Simulation summary

With HISS, we obtain for a NaYSSe(11-20) slab (space group R3m, no. 160) (6.0 Å film) a computed smallest direct gap of 2.850 eV.

With HSE06, we obtain for the (110) surface of K2NiF6 (space group Fm-3m) (11.4 Å film) a computed smallest direct gap of 4.472 eV.

Calculations on the (11-20) surface of Sc2Te3 (space group R-3) (7.0 Å film) with HSEsol yield a computed smallest direct gap of 1.823 eV.

Calculations on a film with its surfaces parallel to the (11-20) planes of LiSn3BiTe5 (about 9 Å thick (on the ordered crystal's own axes), with Ge for the outermost Sn) with HSE06 yield a computed smallest direct gap of 0.903 eV.

Calculations on Pb5CdS6 (space group P-3m1) with HISS+SOC yield a computed smallest direct gap of 0.728 eV and a hole conductivity effective mass (directional harmonic mean) of 0.172 m_e.

Calculations on CdGa2HfO6 (space group P-3m1, no. 164) with HISS yield a computed smallest direct gap of 3.628 eV.

Calculations on a sheet of WMoSe2Te2 (space group Cm) (3 layers) with GW (G₀W₀@r2SCAN) yield a computed smallest direct gap of 1.543 eV.

With HISS, we obtain for a Mg2Cd3Se2Te3(100) slab (space group Imm2, no. 44) (6.7 Å film) (remark: doubtful: the cells may differ in a second way, such as a distortion that only some of them made, so their differences needn't come from the stated change) a computed smallest direct gap of 2.588 eV.

Calculations on a two-dimensional crystal of Bi5SbS4Te5 (space group Cm, no. 8) (1 layer) with LDA yield a computed smallest direct gap of 1.118 eV.

Calculations on a HgSbAs(11-20) slab (space group P3m1, no. 156) (4.0 Å film) with r2SCAN+SOC yield a computed smallest direct gap of 0.314 eV.

Calculations on a Ba2InO3Br(100) slab (space group P4/nmm, no. 129) (6.4 Å film) with N12-SX yield a computed smallest direct gap of 2.463 eV.

Calculations on a sheet of YI3 (space group R-3) (2 layers) with rev-vdW-DF2 yield a computed smallest direct gap of 2.956 eV.